Crystal  System  Method  Remark  Result
the reaction MoO2F2* + Al* → MoO2F* + AlF* on Mo(110) precovered with 14.3 Al per nm²  1.12 nm² cell  optB88-vdW//rev-vdW-DF2  the same calculation in rev-vdW-DF2 missed its lab check on clean surfaces' barriers; an adsorbed state may be short-lived; it may split as it lands; the path may rise further; only an estimate, as no saddle converged; further bonds break past the saddle  activation barrier from the separately adsorbed reactants 0.86 eV
surface reaction H2* + Cl* → HCl* + H* on the Hf/N-terminated HfN(100) surface  -  rev-vdW-DF2  this method missed its lab check; freeing the products takes more than this barrier; the path's real top is probably higher; probably too high; only an estimate, as no saddle converged; a reactant or product has no intact minimum  activation barrier from the separately adsorbed reactants 1.87 eV
H2O* + Cl* → HCl* + OH* step on the (001) facet of the η2 phase of CuAl with Al/Cu termination, Miller indices referred to axes b < c < a  -  optB88-vdW//rev-vdW-DF2  the same calculation in rev-vdW-DF2 missed its lab check; a lower minimum lies just before the saddle  activation barrier from the separately adsorbed reactants 0.97 eV
ALD surface step HI* + Cl* → HCl* + I* on Ir(111) with 7.8 nm⁻² of preadsorbed Cl  supercell area of 1.03 nm²  rev-vdW-DF2  this method missed its lab check on clean surfaces' barriers; the layer rearranges into a higher form than its reference, and a lower one may exist; the barrier may be too high, as the path starts above the reactants' lowest state; the search may have missed a lower arrangement of the layer  activation barrier from the separately adsorbed reactants 0.93 eV; reverse activation barrier from the separately adsorbed products 1.73 eV
reaction of adsorbed Al(N(CH3)2) with adsorbed H to form adsorbed Al and adsorbed HN(CH3)2 on the Al/Ru-terminated RuAl(110) surface  -  RPBE//rev-vdW-DF2  the saddle is only one stage's, and another may be higher; DFT didn't follow the whole path  activation barrier from the separately adsorbed reactants 1.62 eV
reaction Rh(MeCp)* + O* → Rh(cyclo[C(CH2)CHCHCHCH])* + OH* on Rh(100)  -  optB88-vdW//rev-vdW-DF2  the same calculation in rev-vdW-DF2 missed its lab check; a ligand is bound by another atom than usual; an adsorbate's ring lies on the surface, and has nearly left its metal; the barrier may be far too high, as the path may not begin at the reactant's lowest pose  activation barrier from the separately adsorbed reactants 1.07 eV
the reaction Ru(Me-amd)2(CO)2* + O* → Ru(Me-amd)(CO)2* + CH3NC(CH3)(O)NCH3* on Ru(10-15) precovered with 5.9 O per nm²  1.69 nm² cell, Me-amd: N,N'-dimethylacetamidinate  optB88-vdW//rev-vdW-DF2  the same calculation in rev-vdW-DF2 missed its lab check on clean surfaces' barriers; the layer rearranges into a higher form than its reference, and a lower one may exist; the search may have missed a lower arrangement of the layer; the path's real top is probably higher; only an estimate, as no saddle converged  activation barrier from the separately adsorbed reactants 1.42 eV